Calculated properties

formula; space group; system; theory; remark; result
FeIn; P4/mmm; -; r²SCAN; doubtful: it relaxed to a cell whose proportions differ from the given one's by over 8%; cell volume per atom 16.7 Å3/atom
monoclinic InZn; C2/m; -; HSE; -; cell volume per atom 21.2 Å3/atom
orthorhombic ZrZn₅; Cmmm; -; GGA-PBEsol; -; "average DOS within approximately ±0.2 eV of the Fermi level 0.373 states/eV per atom; VRH shear modulus G 54.18 GPa; Hill Young's modulus E_H 138.4 GPa; Poisson's ratio from the Hill-averaged bulk and shear moduli 0.278; polycrystalline longitudinal sound velocity 4.828 km s⁻¹; isotropic aggregate V_S 2.679 km s⁻¹"
MgCd2SbClI2; Pm; -; HSE; -; "calculated minimum vertical band gap 1.393 eV; direction-averaged hole mass m_h (harmonic mean) 0.331 m0"
rhombohedral ordered GeS₀.₂Se₀.₆Te₀.₂; R3m; -; GGA-PBEsol; doubtful: it relaxed to a cell whose proportions differ from the given one's by over 8%; incompressibility 48 GPa
cubic PdGa; Pm3̄m; -; r²SCAN; -; "average DOS within approximately ±0.4 eV of the Fermi level 0.334 states/eV per atom; ω_max(Γ) of the simulation cell 188.4 1/cm"
Sr2Au; Cmce; on the lattice of Ba2Au; HSE; without LO-TO splitting; top zone-centre optical mode 91 1/cm
hexagonal VIrCo; P6₃/mmc; +1.5% biaxial strain in the (0001) plane, other dimensions held; HSE; without LO-TO splitting; top zone-centre optical mode 265 1/cm